Calculated properties

GGA-PBE gives orthorhombic silver bismuth tetraiodide (Imma, No. 74) (remark: doubtful) a directionally averaged hole effective mass (harmonic mean) of 1.285 mₑ. GGA-PBEsol predicts that monoclinic ordered In0.5Al1.5O3 (Cm, No. 8) has a directionally averaged hole effective mass (harmonic mean) of 5.715 mₑ.